Calculated properties

* orthorhombic LaCoNiAs2 in Cmme, Si_{As} center (4-fold site), 1 of 12 replaced: PBEsol density of states within about 0.4 eV of the Fermi level 0.637 states/eV per atom
* hexagonal Ni6Zn2Ge in P-62m, Ge_{Ni}^0 center (12-fold site), cell size N_atoms = 27: HSE06 density of states within about 0.4 eV of the Fermi level 0.433 states/eV per atom
* TiPd2Zn3 in P4mm, Al substituting for Zn (next to 5 Pd, 1 Ti and 8 Zn), 1 in 12: r²SCAN density of states within about 0.4 eV of the Fermi level 0.468 states/eV per atom, spin polarisation near the Fermi level 4.47 %, largest spin moment on one atom 0.428 μB
* HfZr4Se7Te3 in P3m1: r2SCAN+D3(BJ) density of states within about 0.4 eV of the Fermi level 0.194 states/eV per atom
* cubic Pd2AgZn in Fm-3m, Pt_{Pd} center, 1 of 16 replaced: MS1 density of states within about 0.4 eV of the Fermi level 0.225 states/eV per atom
* tetragonal MnFe2Pt2Ni5 in P4/mmm, Cu_{Ni} center (next to 4 Fe, 4 Ni and 4 Pt), 20% Cu substitution: r²SCAN density of states within about 0.4 eV of the Fermi level 0.834 states/eV per atom, spin polarisation near the Fermi level -45.37 %, net spin moment of the cell 12.71 μB, largest spin moment on one atom 3.640 μB
* cubic TaMnCo2 in Fm-3m: PBEsol density of states within about 0.4 eV of the Fermi level 0.758 states/eV per atom, spin polarisation near the Fermi level 20.89 %, largest spin moment on one atom 3.283 μB
* tetragonal ScMn2Ga4 in I4/mmm, Hf_{Sc} center, 1 of 4 replaced: PBEsol density of states within about 0.4 eV of the Fermi level 0.583 states/eV per atom, spin polarisation near the Fermi level 6.85 %, net spin moment of the cell 14.83 μB, largest spin moment on one atom 2.108 μB
* tetragonal ScZr4TiSi4 in P4/m: HSE06 density of states within about 0.4 eV of the Fermi level 0.614 states/eV per atom
* Hf5Ti3Mo6 in Pm: r2SCAN+SOC density of states within about 0.4 eV of the Fermi level 1.197 states/eV per atom
* ζ′-Au5Sn, Lu_{Au} center (next to 10 Au and 2 Sn), 1 of 20 replaced: r2SCAN+D3(BJ)-ATM density of states within about 0.4 eV of the Fermi level 0.305 states/eV per atom
* orthorhombic Mo3Rh5 in Amm2, Rh_{Mo}^0 center (site 3 of 3), cell size N_atoms = 32: PBEsol density of states within about 0.4 eV of the Fermi level 0.808 states/eV per atom
* rhombohedral MgCr3Fe2O8 in R3m: TASK density of states within about 0.4 eV of the Fermi level 0.434 states/eV per atom, spin polarisation near the Fermi level -2.03 %, largest spin moment on one atom 4.054 μB
* tetragonal CrNi6Sn in P4/mmm, Nb_{Cr} center, 1 of 4 replaced: r²SCAN density of states within about 0.4 eV of the Fermi level 0.914 states/eV per atom, spin polarisation near the Fermi level 31.45 %, net spin moment of the cell 7.441 μB, largest spin moment on one atom 2.614 μB
* orthorhombic W3GeSi5 in Fmm2, Nb_{W} center (next to 3 Ge and 7 Si), 8.33% Nb substitution: r2SCAN+rVV10 density of states within about 0.4 eV of the Fermi level 0.168 states/eV per atom
* Ca3AuSn3Ge2 in P31m, neutral Ge vacancy, 27-atom cell: N12 density of states within about 0.4 eV of the Fermi level 0.413 states/eV per atom
* hexagonal ScFe6Sn6 in P6/mmm: SCAN+rVV10 density of states within about 0.4 eV of the Fermi level 0.472 states/eV per atom, spin polarisation near the Fermi level -20.33 %, largest spin moment on one atom 2.524 μB
* monoclinic La3Fe2Sn7 in P2/m, Ba_{La} center (next to 4 Fe and 10 Sn), 1 of 6 replaced: WC density of states within about 0.4 eV of the Fermi level 0.735 states/eV per atom, spin polarisation near the Fermi level -27.42 %, net spin moment of the cell 6.239 μB, largest spin moment on one atom 1.745 μB
* monoclinic Ti4Ga2AlGe5 in C2, Nb_{Ti} center (12-fold site), 1 of 16 replaced: r²SCAN density of states within about 0.4 eV of the Fermi level 0.412 states/eV per atom
* tetragonal Y2Ni3ZnGa4 in P-4m2: r2SCAN+rVV10 density of states within about 0.4 eV of the Fermi level 0.592 states/eV per atom
* Ba2SrPd9 in C2/m, neutral Ba vacancy, 36-atom cell: HSE06 (remark: doubtful: the average over energy may be far from the value at the Fermi level itself, and can even change the other way) density of states within about 0.4 eV of the Fermi level 0.605 states/eV per atom
* Zr5Ge3O in P-31m, Hf substituting for Zr (8-fold site), 1 in 30: LDA density of states within about 0.4 eV of the Fermi level 0.447 states/eV per atom
* orthorhombic Fe6Co2PdPtNi6 in Fmm2: GAM density of states within about 0.4 eV of the Fermi level 0.838 states/eV per atom, spin polarisation near the Fermi level -68.09 %, largest spin moment on one atom 3.106 μB
* monoclinic FeIr2 in P2_1/m, O_{i}^0 center, cell size N_atoms = 24: PBEsol density of states within about 0.4 eV of the Fermi level 1.061 states/eV per atom, spin polarisation near the Fermi level -0.72 %, net spin moment of the cell 1.829 μB, largest spin moment on one atom 2.240 μB